First-principles data

1. Cd3Br4Cl2 in P-1, sheet, 2 layers: rev-vdW-DF2 electron affinity 4.45 eV
2. yttrium orthoniobate (YNbO4) in No. 13: PBEsol (remark: without LO-TO splitting) highest zone-center phonon frequency 795 cm⁻¹ [expt.: YNbO4 (M fergusonite (monoclinic), C2/c): highest zone-centre phonon = 815 cm⁻¹ (powder, Raman-active modes only, Raman spectroscopy)]
3. CO2 in P3121, (0001) surface, 7.7 Å film: r2SCAN ionization potential 9.68 eV
4. Al4Cu in No. 71, neutral V(Al) (next to 11 Al and 1 Cu), supercell size: 35 atoms, chemical potential limit: Al-rich: PET-OMAD-S (machine-learned potential) formation energy 0.54 eV
5. orthorhombic nickel monogermanide in No. 62, (100) surface, 8.1-Å-thick slab: SevenNet-0 (machine-learned potential) surface energy 1.37 J/m²
6. TaAsO in No. 14, (010) surface, 11.3-Å-thick slab: PBEsol computed band gap 0.00 eV
7. ordered Sn0.5Si0.5O2 in No. 20: r2SCAN (remark: doubtful) hole mass (harmonic mean over directions) 3.905 m_e
8. ferroelectric LiTaO3 in R3c, (11-20) surface, 10.4 Å film: r2SCAN ionization potential 7.13 eV